Simulation summary

We ran ωB97M-V//r²SCAN+rVV10 with a CCSD(T) cluster correction on the etch step (*O)2Si(OH)2 + HF(g) + HF(g) → (*O)SiF(OH)2 + *OH + HF(g) (HF breaking the Si-O back bond, with a second HF as the proton's relay) on α-quartz SiO2(0001) with 9.7 geminal silanols per nm² (1.44 nm² cell) (remark: not checked against measurements) and found that its coadsorption energy of the two molecules before reaction (negative = bound) is -0.90 eV, its ΔE (separated reactants → separated products) is 0.45 eV and its ΔE from separated reactants to adsorbed products, prior to desorption is 0.04 eV.